First-principles data

Q: What does BEEF-vdW give for a 2D form of PtSe4V (C2/m) (2 layers)?
A: The conduction band minimum below the vacuum level is 5.14 eV.

Q: What does rVV10 give for a 2D form of scandium oxybromide (Pmmn) (1 layer)?
A: The conduction band minimum below the vacuum level is 4.12 eV.

Task: estimate the hybrid DFT (HSE06) result for the (100) surface of In2Al3P2As3 (C2) (13.6 Å film).
Answer: conduction band minimum below the vacuum level 3.20 eV

Q: What does DFT (PBEsol) give for a B2Ga2InSb5(11-20) slab (R3m) (4.1 Å film)?
A: The conduction band minimum below the vacuum level is 4.01 eV.

Task: estimate the DFT (LDA) result for an AsCaLi(001) slab (Pnma) (11.8 Å film).
Answer: conduction band minimum below the vacuum level 2.15 eV

Q: What does AM05 give for the (010) surface of BaCuBiSe3 (P21/m) (8.3 Å film)?
A: The conduction band minimum below the vacuum level is 2.94 eV.

Q: What does hybrid DFT (HSE06) give for a KO2Y(11-20) slab (P6_3/mmc) (6.9 Å film)?
A: The conduction band minimum below the vacuum level is 0.80 eV.

Task: estimate the HSEsol result for a Cd2P4Sr3(010) slab (C2/m) (4.3 Å film).
Answer: conduction band minimum below the vacuum level 2.43 eV

Q: What does HISS give for the (100) surface of Ag2SnS2Te (Cmc21) (6.1 Å film)?
A: The conduction band minimum below the vacuum level is 3.82 eV.

Q: What does MGGAC give for a 2D form of GeSnTe2 (Pmc2_1) (3 layers) (remark: doubtful)?
A: The conduction band minimum below the vacuum level is 3.49 eV.

Task: estimate the r2SCAN+D4 result for a 2D form of 12H polytype of cadmium(II) iodide (P-3m1) (3 layers).
Answer: conduction band minimum below the vacuum level 3.86 eV

Q: What does DFT (LDA) give for the (100) surface of InAl2As2Sb (I-4m2) (10.6 Å film)?
A: The conduction band minimum below the vacuum level is 4.36 eV.

Q: What does r2SCAN+D3(BJ) give for a sheet of Li2PdI6 (P-31m) (2 layers)?
A: The conduction band minimum below the vacuum level is 5.50 eV.

Task: estimate the vdW-DF2 result for a Ge2SiSn(010) slab (Pmc2_1) (21.3 Å film, hydrogen-capped).
Answer: conduction band minimum below the vacuum level 4.13 eV

Q: What does DFT (PBEsol) give for a MgRbSb(100) slab (P4/nmm) (7.3 Å film)?
A: The conduction band minimum below the vacuum level is 2.91 eV.

Q: What does SOGGA give for the (100) surface of In3Ga2As2Sb3 (I-4m2) (4.4 Å film)?
A: The conduction band minimum below the vacuum level is 4.15 eV.

Q: What does optB86b-vdW give for a Ba2SeTe(110) slab (P4/mmm) (13.5 Å film)?
A: The conduction band minimum below the vacuum level is 2.74 eV.

Q: What does rev-vdW-DF2 give for a 2D form of MoS4W (Pc) (1 layer)?
A: The conduction band minimum below the vacuum level is 4.22 eV.

Task: estimate the hybrid DFT (HSE06) result for a sodium azide(10-10) slab (R-3m) (5.3 Å film).
Answer: conduction band minimum below the vacuum level 2.00 eV

Q: What does DFT (PBEsol) give for a CdPb2Te3(001) slab (Immm) (13.2 Å film)?
A: The conduction band minimum below the vacuum level is 4.03 eV.

Q: What does HSEsol give for a 2D form of H6Li2O6Pt (P-3) (2 layers)?
A: The conduction band minimum below the vacuum level is 0.82 eV.

Task: estimate the hybrid DFT (HSE06) result for an Ag2O2Pd(010) slab (Immm) (4.5 Å film).
Answer: conduction band minimum below the vacuum level 5.12 eV

Task: estimate the DFT (PBEsol) result for a BaNb2O8Sn(100) slab (C2/m) (9.0 Å film).
Answer: conduction band minimum below the vacuum level 4.43 eV

Task: estimate the rVV10 result for a 2D form of Nb2S6Se4Sn3 (Cm) (2 layers) (remark: doubtful).
Answer: conduction band minimum below the vacuum level 5.57 eV

Task: estimate the hybrid DFT (HSE06) result for a Mg3N4SnSr(010) slab (Cm) (5.2 Å film).
Answer: conduction band minimum below the vacuum level 3.72 eV

Q: What does HLE17 give for the (100) surface of AgZn2BO4 (I-42m) (9.5 Å film)?
A: The conduction band minimum below the vacuum level is 6.20 eV.

Task: estimate the DFT (r2SCAN) result for the (111) surface of Cs2CeCl6 (Fm-3m) (6.1 Å film).
Answer: conduction band minimum below the vacuum level 5.32 eV

Task: estimate the r2SCAN+D3(BJ) result for a BeGeSb2(110) slab (I-42d) (10.3 Å film).
Answer: conduction band minimum below the vacuum level 4.67 eV

Q: What does DFT (PBEsol) give for the (101) surface of LaAgF4 (P4/mmm) (13.2 Å film)?
A: The conduction band minimum below the vacuum level is 3.35 eV.

Task: estimate the DFT (PBEsol) result for a magnesium hexafluorostannate(11-20) slab (R-3) (8.0 Å film).
Answer: conduction band minimum below the vacuum level 4.78 eV

Q: What does DFT (PBEsol) give for a 2D form of tungsten telluride?
A: The conduction band minimum below the vacuum level is 3.54 eV.

Q: What does DFT (r2SCAN) give for a barium zincate(100) slab (Pna2_1) (12.6 Å film)?
A: The conduction band minimum below the vacuum level is 0.67 eV.